Calculated properties

PBE0-D3(BJ) predicts that the gas-phase reaction SbCl3(PMe3) → SbCl3 + PMe3 has a reactant Sb-P distance to the leaving group of 2.562 Å, a summed Wiberg-Mayer bond order to the departing ligand of 0.75, a k_rel (relaxed force constant) of the bond undergoing dissociation of 144 N/m, a net charge on the dissociating ligand in the undissociated reactant from Bader analysis of 0.42 e and an electronic dissociation energy with fragments kept at their geometries in the reactant of 253 kJ mol⁻¹.